crystal	space group	system	theory	remark	result
CoIr3In8	P422	-	GGA-PBEsol	-	density 11.14 g/cm³; mean distance to the nearest neighbour 2.726 Å; lattice constant a 6.388 Å; lattice constant c 5.674 Å; mean distance from Ir to its 10 nearest neighbours 2.776 Å; mean distance from Co to its 10 nearest neighbours 2.739 Å
Cs2HgF6	Fm-3m	v_F^{0} center, 36-atom supercell	GGA-PBEsol	-	mean outward shift of the defect site's first shell of neighbours -0.200 Å; largest shift of a host atom 0.344 Å
Nb2NiGe2	C2/m	(100) surface, 17.1 Å film	r2SCAN meta-GGA	-	mean distance to the nearest neighbour 2.454 Å; distance between the film's outermost nuclei 16.54 Å; shortest distance between two atoms 2.258 Å
Pd4Ag	R-3m	(10-11) surface, 9.5 Å film	BEEF-vdW	doubtful: it includes the strain energy of another functional's geometry	surface energy 1.4 J/m²
MgZn2Se3	I-4m2	v_Mg^{0} center, pure-element reservoirs, 30-atom supercell	MACE-MPA-0 (machine-learned potential)	-	formation energy 3.4 eV
iodine	C2	Se_I center (site 3 of 4), sublattice concentration 1/24	rVV10	-	net spin moment of the cell 1 μB; largest spin moment on one atom 0.381 μB
HfZrW2C4(010)	C2/m	4.7 Å thick film	r2SCAN meta-GGA	-	density of states within about 0.2 eV of the Fermi level 0.449 states/eV per atom
Ca3TaO6	R-3	neutral O vacancy (site 1 of 2), 40-atom cell	HSEsol	-	density of states within about 0.4 eV of the Fermi level 0.558 states/eV per atom
LaAu2	-	(110)-oriented slab, approximately 8 Å thick	HSE06 hybrid DFT	-	density of states within about 0.2 eV of the Fermi level 0.579 states/eV per atom
Mg7NiO8	P4/mmm	-	GGA-PBEsol	doubtful: the moment doesn't fit the electron count, so bands are partly filled on this k-mesh	density of states within about 0.4 eV of the Fermi level 0.081 states/eV per atom; spin polarisation near the Fermi level -15.98 %; largest spin moment on one atom 1.389 μB
Ta2AuAl	-	(110)-oriented slab, thickness ~8 Å, Sn replacing the outermost Al atoms	SG4	-	work function 4.3 eV
VNi2Al	Fm-3m	Co_Ni center, sublattice concentration 1/16	r2SCAN meta-GGA	-	density of states within about 0.4 eV of the Fermi level 0.890 states/eV per atom; spin polarisation near the Fermi level -0.58 %; largest spin moment on one atom 1.430 μB
Cd2ZnS2Te(010)	Imm2	6.3 Å thick film	r2SCAN meta-GGA	-	ionization potential 5.3 eV
Hf3Co4Si4	Immm	-	OFR2	-	density of states within about 0.4 eV of the Fermi level 0.642 states/eV per atom
La4Sc(101)	I4/mmm	3.6 Å thick film	DFT-LDA	-	theoretical band gap 0.0 eV
RbAuC2	P4/mmm	Ba substituting for Rb, 1 in 8	r2SCAN meta-GGA	-	lattice constant a 4.438 Å; lattice constant c 5.184 Å; mean distance from the doped site to its 8 nearest neighbours 3.063 Å; change in volume per atom -2.606 %
MgZn5Se4Te2	P31m	-	HSE06 hybrid DFT	-	lattice constant a 7.210 Å; lattice constant c 6.831 Å; density 4.981 g/cm³; mean distance to the nearest neighbour 2.510 Å; shortest distance between two atoms 2.460 Å
CuInGe2O6	R3	Al_Ge center (site 1 of 2), sublattice concentration 1/8	vdW-DF	-	density of states within about 0.4 eV of the Fermi level 0.701 states/eV per atom
Y2AgGa9	P4/mmm	v_Ga^{0} center (site 3 of 4), 24-atom supercell	HSE06 hybrid DFT	-	density of states within about 0.4 eV of the Fermi level 0.268 states/eV per atom
Sn2NiF6(10-10)	P-3	15.2 Å thick film	HSE06 hybrid DFT	-	ionization potential 7.1 eV
Hf2Mn3Ga(10-10)	P63/mmc	8.5 Å thick film	PBEsol+DMFT	-	largest lasting moment of a d shell in the paramagnet 3.389 μB; largest instantaneous moment of a d shell 3.562 μB
Ba2Au3Zn4Ge	P-4m2	Ag_Au center (5-fold site), 6.67% Ag-doped	r2SCAN meta-GGA	-	lattice constant a 4.642 Å; lattice constant c 10.46 Å; mean distance from the doped site to its 5 nearest neighbours 2.678 Å; change in volume per atom 0.404 %
HfOsAs	P-62m	(10-10) surface, 22.5 Å film	MS-B86bl	doubtful: it includes the strain energy of another functional's geometry	surface energy 2.1 J/m²
YIr4Ge6	I-42m	neutral Y interstitial, 33-atom cell, from the pure elements	BEEF-vdW	doubtful: it includes the strain energy of another functional's geometry	formation energy 1.3 eV
ZrIrAs	P31m	neutral As-on-Ir antisite, 27-atom cell, from the pure elements	PBEsol+SOC	-	formation energy 1.6 eV
Sr4SbBr5	C2/m	(010) surface, 9.2 Å film	BEEF-vdW	-	electron affinity 3.1 eV
Mg3HgSSe3	Pm	-	MACE-MPA-0 (machine-learned potential)	-	volume 27 Å³ per atom
InNiSn	F-43m	Co_Ni center, sublattice concentration 1/8	DFT-LDA	-	density of states within about 0.4 eV of the Fermi level 0.446 states/eV per atom
HfW2O8	P-3m1	sheet, 1 layer	rVV10	-	ionization potential 9.0 eV
Zr2TiTe6	C2/m	two-dimensional structure, 1-layer slab	r²SCAN+D3(BJ)	-	work function 4.9 eV
KBiSe2	R3m	-	GGA-PBEsol	-	mean electron effective mass 0.17 electron masses
Pd8Au(100)	I4/mmm	16.5 Å thick film	HSE06 hybrid DFT	-	work function 4.8 eV